First-principles data

r²SCAN+D3(BJ) gives TaV2S4Se2 [#156] a net moment of 0.3 μB/atom. r2SCAN gives the Mg-Y-Co compound Mg3Y4Co2 [#10] (+0.75% uniaxial deformation along [100]) a lattice constant a of 7.586 Å, a lattice constant b of 3.683 Å, a lattice constant c of 8.228 Å, a density of 4.207 g/cm³, a mean distance to the nearest neighbour of 2.766 Å and a shortest distance from Y to its first shell of neighbours of 2.676 Å. PET-OMat-S (machine-learned potential) gives potassium zirconium telluride (KZrTe2) [#160] a volume of 32 Å³/atom. PBEsol gives the Pd-Ni compound Pd4Ni [#166] (spin-unpolarized) a volume of 14 Å³/atom.